Formula & Symmetry & System & Theory & Remark & Result \\
\hline
ordered In$_{0.2}$Ga$_{0.4}$Al$_{0.4}$Sb & Cm & - & PET-OMat-S (machine-learned potential) & - & formation energy -0.13 eV per atom \\
ordered Mg$_{0.75}$Zn$_{0.25}$Pt & I4/mmm & - & HSE06 & - & lowest optical phonon at the zone centre (negative if imaginary) 78.33 cm⁻¹ \\
IrCsTe$_2$ & R$\bar{3}$m & +2.25% uniaxial strain parallel to [0001] & PBEsol & doubtful & mean electronic relative permittivity 13.21; long-wavelength refractive index (mean over directions) 3.635 \\
ordered CdS$_{0.75}$Te$_{0.125}$Se$_{0.125}$ & Pm & at the lattice parameters of Hg$_8$S$_6$TeSe & MACE-MPA-0 (machine-learned potential) & without LO-TO splitting & highest zone-center phonon frequency 252 cm⁻¹ \\
1T-vanadium diselenide & - & +2% uniaxial strain parallel to [0001] & rVV10 & - & volume 21.1 Å³ per atom \\
Ag2HgGeS4 & I-42m & -3% biaxial strain in the (001) plane, other dimensions held & HSE06 & - & lowest optical phonon at the zone centre (negative if imaginary) 20.61 cm⁻¹ \\
CuNb$_2$ & P4/nmm & - & r2SCAN & - & volume 16.1 Å³ per atom \\
Ti2NbV2Fe & C2/m & -4.5% biaxial strain in the (100) plane, other dimensions held & r2SCAN+rVV10 & - & energy relative to the unstrained cell 83.86 meV/atom; mean in-plane stress, positive in tension -22.09 GPa \\
SrCaZrPbO6 & R3, rhombohedral & - & GW (G0W0 from PBEsol) & - & calculated smallest direct gap 3.745 eV \\
AuSbTe & C2/c & - & PBEsol+D3(BJ) & - & calculated band gap 0.20 eV \\
ordered Hf$_{0.25}$Zr$_{0.75}$Al & Cm & - & PBEsol & - & formation energy -0.46 eV per atom \\
NiAuCu2Sn8 & I4/mmm & - & N12 & - & density of states within about 0.4 eV of the Fermi level 0.428 states/eV per atom \\